With optB86b-vdW, we obtain for a parallel bilayer of H-WTe2 on SnS2 midway between AbC AbA and AbC BcB stacking (sites labeled bottom to top, uppercase for anions and lowercase for cations, strained to the same lattice parameter) (remark: not checked against measurements; rough, as the gap is nearly or fully closed; sensitive to the choice of valence shells) an energy relative to AbC AbA stacking of 15.07 meV per unit cell and a distance from the top atomic plane of the lower layer to the bottom atomic plane of the upper layer of 3.303 Å.